Formula	Space group	Functional	Result
Sn2P2S6 (tin hexathiohypodiphosphate)	P21/c	r²SCAN	elastic stiffness C11 60.3 GPa; elastic stiffness C12 10.4 GPa; elastic stiffness C13 14.6 GPa; elastic stiffness C22 21.5 GPa; elastic stiffness C23 15.4 GPa; elastic stiffness C33 26.5 GPa
AuIrS4	P2/m	r²SCAN	average volume per atom 18.9 Å3/atom
Mn3Co2	R-3m	r²SCAN	ε1 at 633 nm 5.1; imaginary permittivity ε″ at 633 nm 27
Pd8P2Te	C2/m	r²SCAN	elastic stiffness C11 171 GPa; elastic stiffness C12 121 GPa; elastic stiffness C13 117 GPa; elastic stiffness C22 182 GPa; elastic stiffness C23 131 GPa; elastic stiffness C33 201 GPa
Ho5Ni2Bi	I4/mcm	r²SCAN	resistivity × MFP, worst axis 30.0 ×10⁻¹⁶ Ω m²
C13H12FNO4	P-1	r2SCAN+rVV10	effective mass of electrons in the [10−1] direction 1.7 m0
KTlI2	R-3m	r2SCAN+rVV10	ΔEf -1.19 eV atom⁻¹
Ca3Sc2Ge3O12 (calcium scandium germanate)	Ia-3d	r²SCAN	m*_DOS (electrons) 0.47 m0; 300 K effective density of conduction-band states NC 8.2e+18 cm⁻³; energy difference between the first and second conduction bands 1.07 eV; hole mass 3.7 m0; DOS effective mass m*_DOS (holes) 5.2 m0; Nv at 300 K 3e+20 cm⁻³